Calculations on the gas-phase dissociative ionization e⁻ + PH2F → PHF⁺ + H + 2 e⁻ with ωB97M-V//ωB97X-D3(BJ) (remark: not checked against measurements) yield a thermodynamic threshold (T = 0 K) of 12.56 eV.
With HSE06 on r2SCAN geometries, we obtain for O-site I at the (11-20) prism-plane stacking fault in ZnO (P6_3mc, No. 186) (shift vector 1/2[1-101], supercell charge +1) (remark: not checked against measurements) a segregation energy at the site closest to the fault plane (negative = bound) of -0.645 eV.
With r2SCAN, we obtain for an In atom (bonded to 5 O; to 6 O without the defect; 2.41 Å from the defect) at an O vacancy (charge +2; the missing O was bonded to 3 In and 2 Zn; nearest metals In at 2.0 Å, In at 2.4 Å, Zn at 2.5 Å, Zn at 2.7 Å and In at 2.7 Å) in amorphous In-Zn oxide (In:Zn = 1:1) (remark: such values missed their lab check, which had only other elements; a learned potential made the glass) a ¹¹⁵In C_Q of -292 MHz and a quadrupolar asymmetry parameter ηQ of 0.16.
Calculations on S-for-Zr substitution in a freestanding 1T-phase ZrS2 monolayer with r2SCAN+rVV10 + spin-orbit coupling (remark: one charge is never the lowest in HSE06 (negative U); an unsure charge correction; such values missed their lab check) yield a (2+/+) CTL above the VBM of 0.26 eV, a (2+/+) CTL below the CBM of 1.23 eV and an ε(+2/+1) − E_vac of -6.50 eV.
With r2SCAN+rVV10, we obtain for single Sb atom on suspended 1H-MoS2 monolayer with a 21.8° 5-7 tilt grain boundary having S-S bonds (remark: this method missed its lab check) an adsorption energy at the most stable site, relative to the isolated atom (positive = bound) of 0.85 eV, a transition-state energy for penetration relative to the free atom of 0.57 eV, a formation energy at the most stable site, referenced to bulk Sb of 1.94 eV, a formation energy of the pass-through transition state, referenced to bulk Sb of 3.37 eV, an energy at the most stable site relative to an adatom on the pristine sheet of -0.57 eV and an ETS for penetration vs. adatom on the pristine sheet of 0.85 eV.
With rev-vdW-DF2, we obtain for the surface step H2* + F* → HF* + H* on an Mo(110) slab carrying 10.7 preadsorbed F atoms per nm² (surface cell area 1.12 nm²) (remark: not checked against measurements; an adsorbed state may be short-lived; the layer rearranges into a higher form than its reference, and a lower one may exist; the layer has a lower arrangement that the search missed) a reaction energy relative to isolated adsorbed species, without coadsorbate interactions of 0.32 eV.
Calculations on the band of the Si-N stretch of NH bonded to Hf and Si (one mode per cell) at the reacting site after the step N-H* + HfCl4 → N-HfCl3* + HCl on Si(100)-(2×1), with one NH2 and one H on each dimer, and every NH2 on the same side of the row (1.2 nm² cell) with rev-vdW-DF2 (remark: not checked against measurements; the product may have lower forms) yield an IR intensity per cell from the dynamic dipole normal to the surface of 57 km/mol.
Calculations on gaseous SiH3(NiPr2) (name: (diisopropylamino)silane (DIPAS)) with ωB97X-D3(BJ) yield a q_Hirshfeld(Si) of 0.32 e, a lowest net charge from Hirshfeld population analysis on any single-atom H ligand of the central Si of -0.10 e, a most positive charge from Hirshfeld population analysis for a terminal hydrogen attached to the silicon centre of -0.08 e and a Hirshfeld charge on the diisopropylamido ligand of -0.06 e.
With r2SCAN+rVV10, we obtain for the reaction [Cl]* + Ru(EtCp)2 → EtCp* + [Cl]Ru(EtCp) (Ru(EtCp)2 = bis(ethylcyclopentadienyl)ruthenium) at a full inhibitor layer of dichlorodimethylsilane (bound by SiMe2Cl2 → SiC2H6Cl* + Cl*; 1.7 per nm²), less one molecule per cell, on clean TiN(100) surface (1.78 nm² supercell) a Bader charge on the reacting Ti atom in the transition state of 1.87 e, a Bader charge on the reacting Cl atom in the transition state of -0.72 e and a Bader charge on the reacting Ru atom in the transition state of 0.72 e.
Calculations on an antimony-for-gallium substitution in GaP (+2 charge state, excluding phonon scattering by free carriers) with r2SCAN + T-matrix and Boltzmann transport (remark: this method missed its lab check on dopants that give free carriers; the defect's scattering is probably a little low) yield a phonon thermal conductivity at room temperature and a defect density of 1 × 10¹⁷ cm⁻³ of 104 W m-1 K-1, a lattice thermal conductivity at room temperature for a defect concentration of 1 × 10¹⁸ cm⁻³ of 103 W m-1 K-1, a lattice thermal conductivity (LTC) with 1 × 10^19 defects/cm^3 at room temperature of 93.0 W m-1 K-1, a lattice contribution to the thermal conductivity at room temperature with 1 × 10²⁰ defects per cm³ of 57.5 W m-1 K-1 and a phonon heat conductivity for 1 × 10²¹ defects per cubic centimeter at room temperature of 24.4 W m-1 K-1.
Calculations on Cl on the Si site at the coincidence interface between tetragonal MoSi2(110) and N-terminated TiN(111) (solute coverage 1 atom per 0.71 nm², 4:9 coincidence cell, 0.1° rotation, TiN strained 0.9% and 0.6%) with r2SCAN (remark: not checked against measurements; an idealized interface, with no sites tried inside the TiN; the fracture surfaces are metastable) yield an EFS^seg, bulk MoSi2 substitutional site to MoSi2 fracture surface (negative if bound) of -6.37 eV.
With PBEsol on rescaled r2SCAN geometries, we obtain for an additional Cl atom in a-TaN (in one cell, at the highest saddle of the easiest endless path, with nearby atoms Ta 2.36, Ta 2.38, N 2.44, Ta 2.44, N 2.50, N 2.57, N 2.64, N 2.68, Ta 2.69 Å away, without zero-point energy) (remark: not checked against measurements; the glass itself settled at a site, which makes this unsure; the glass itself settled at a saddle, which makes this unsure; a most stable site has a host atom moved to another place, and a lower one may have been missed; for H in metallic glasses such barriers are mostly above the measured ones; a learned potential made the glass) an activation energy of the diffusion coefficient of 3.65 eV.